[r2SCAN+rVV10] Mg-Co-Al compound Mg2CoAl3 (No. 194): computed band gap = 0.00 eV
[DFT (r2SCAN)] Mg3Te2S (No. 9), P = 1.5 GPa (remark: without LO-TO splitting): highest zone-center phonon frequency = 335 cm-1
[GLLB-SC] yttrium oxytelluride (Y2O2Te) (No. 139), +1.6% uniaxial strain parallel to [100]: computed band gap = 2.13 eV
[MS0] cesium rubidium calcium arsenide (CsRbCa2As2) (No. 99): hole mass (harmonic mean over directions) = 1.077 m_e